Computed values

With r2SCAN+rVV10, we obtain for CaNiSi$_{2}$ (R-3m, rhombohedral) a volume per atom of 17.2 Å³ per atom. With DFT-PBEsol, we obtain for Rb$_{2}$LiIrCl$_{6}$ (I4/m, tetragonal) a volume per atom of 23.6 Å³ per atom.